Simulation summary

- adsorbate-free C54-TiSi2(001) with respect to amorphous SiO2 with 4.1 surface OH groups/nm², initial uptake of dicarbonyl(methylcyclopentadienyl)(nitrosyl)molybdenum with no inhibitor, precursor pressure of 10 Pa: transition-state theory on rev-vdW-DF2//r²SCAN+rVV10 (no better than guessing on published processes) (remark: this method missed its lab check on sticking probabilities; first steps on ideal surfaces, not a film's selectivity; one patch of a glass that a learned potential made; the slab has a lower form; this approach missed its lab check on selectivity; uptake on TiSi2(001) may be too high) log10 of the uptake rate on TiSi2(001) over that on SiO2 (150 °C) 15.3, log10 of the uptake rate on TiSi2(001) over that on SiO2 (250 °C) 13.4, log10 of the uptake rate on TiSi2(001) over that on SiO2 (350 °C) 12.0
- gaseous C2F5CH2OH⁺, doublet, cation of: 2,2,3,3,3-pentafluoro-1-propanol: ωB97X-D3(BJ) Hirshfeld spin population on the OH group 0.25, Hirshfeld spin population on the CH2 group 0.23, lowest Hirshfeld spin population on one C atom that bears no H 0.04, highest Hirshfeld spin population on one C atom that bears no H 0.28, lowest Hirshfeld spin population on one F atom 0.00, highest Hirshfeld spin population on one F atom 0.09